GGA-PBE predicts that W3SiGe5 (010) in Fmm2 (thickness t = 21.2 Å) has a calculated band gap of 0.0 eV.

HSE06@PBE predicts that a slab model of the (110) surface of beryllium tin phosphide BeSnP2 (≈10-Å-thick layer, indices in the ordered crystal's lattice basis) has a calculated band gap of 1.1 eV.